Calculated properties

compound; symmetry; functional; result
VMnFe; P3m1; r2SCAN meta-GGA; "mean Bader basin volume (V) 10.9 Å³; mean Bader basin volume (Mn) 13.3 Å³; mean Bader basin volume (Fe) 13.3 Å³"
ordered Na0.25Li0.75NO3; R32; r2SCAN meta-GGA; "mean Bader basin volume (Na) 8.5 Å³; mean Bader basin volume (Li) 3.2 Å³; mean Bader basin volume (N) 5.4 Å³; mean Bader basin volume (O) 13.9 Å³"
Sr2Au5Ga2; P4/mmm; r2SCAN meta-GGA; "mean Bader basin volume (Sr) 17.7 Å³; mean Bader basin volume (Au) 25.4 Å³; mean Bader basin volume (Ga) 16.7 Å³"
Ca3Ni6PdB2; R-3m; r2SCAN meta-GGA; "mean Bader basin volume (Ca) 12.7 Å³; mean Bader basin volume (Ni) 14.6 Å³; mean Bader basin volume (Pd) 22.3 Å³; mean Bader basin volume (B) 8.0 Å³"
Tl2ZrBr5F; I4mm; r2SCAN+rVV10; "mean Bader basin volume (Tl) 32.8 Å³; mean Bader basin volume (Zr) 11.9 Å³; mean Bader basin volume (Br) 34.8 Å³; mean Bader basin volume (F) 19.2 Å³"
Ba6Bi2PTe; P21/c; r2SCAN+rVV10; "mean Bader basin volume (Ba) 35.4 Å³; mean Bader basin volume (Bi) 70.2 Å³; mean Bader basin volume (P) 43.6 Å³; mean Bader basin volume (Te) 55.9 Å³"
Sc2Zn3Ge; Pmm2; r2SCAN meta-GGA; "mean Bader basin volume (Sc) 11.9 Å³; mean Bader basin volume (Zn) 18.7 Å³; mean Bader basin volume (Ge) 23.0 Å³"
Ba3Br2F4; I4/mmm; r2SCAN meta-GGA; "mean Bader basin volume (Ba) 24.6 Å³; mean Bader basin volume (Br) 36.7 Å³; mean Bader basin volume (F) 15.7 Å³"